First-principles data

β-PbO (Pbcm), Ag on Pb's site by the study of a defect (r²SCAN+rVV10, along one configuration coordinate) => FWHM of the defect emission band at 300 K 0.57 eV, Huang–Rhys parameter S of the defect center 24.0
rhombohedral ordered MgSn0.9375Si0.0625O3 (R3) by r²SCANh => net magnetic moment μ 0.0 μ_B/atom
rock-salt NaCl (Fm-3m) by r²SCAN+rVV10 => shear modulus G 18 GPa, Young's modulus 45 GPa; vs expt.: shear modulus = 14.9 GPa (halite, isotropic polycrystalline average), Young's modulus = 40 GPa (rock salt)
trigonal ZnMg2Sb2 (P3m1) by DFT-r2SCAN => formation energy per atom -0.3 eV atom⁻¹
triclinic Ta15Sr8AsO48 (P1), (11-1) facet by DFT-r2SCAN => specific surface energy 1.1 J/m2
triclinic Mo6InSe4S4 (P1) by r²SCAN+rVV10 => calculated bandgap 0.0 eV
ZnAl2GeN4 (I-42m), (103) surface by DFT-r2SCAN => specific surface energy 2.7 J/m2
ε-CoSi, non-spin-polarized by DFT-r2SCAN => V/N 11 Å³ per atom
Ti2InN (P63/mmc), interstitial Al by DFT-r2SCAN => Al binding energy (one added atom) -4.96 eV, voltage on addition of one Al atom -1.65 V, volume occupied by a single inserted Al atom 22.5 Å^3, net spin moment change of the simulation cell after inserting one aluminum atom 0.00 μB
trigonal VCa2O3 (P-3m1) by r²SCAN+U+rVV10 => K0 141 GPa
HgZn2Te3 (Cc) by HSE06+D3 => calculated bandgap 1.6 eV
Mg3Nb2O8 (C2/c) by DD-RSH-CAM with spin-orbit coupling => calculated bandgap 7.0 eV
cubic ScCu6O8 (Fm-3m), (111) facet by DFT-r2SCAN => meta-GGA (r2SCAN) adsorption energy for *O 2.72 eV, *OH adsorption energy ΔE from r2SCAN 0.46 eV, r²SCAN adsorption energy difference ΔE_O − ΔE_OH 2.26 eV
hexagonal V2SiC (P6_3/mmc), (10-10) facet by DFT-r2SCAN => ΔE_ads of undissociated H2 at the r²SCAN level -0.36 eV
tetragonal HgAg2GeSe4 (I-4) by HSE06+D3 => calculated bandgap 0.9 eV
tetragonal Ag4O3 (I4_1/amd), (114) facet by DFT-r2SCAN => specific surface energy 0.8 J/m2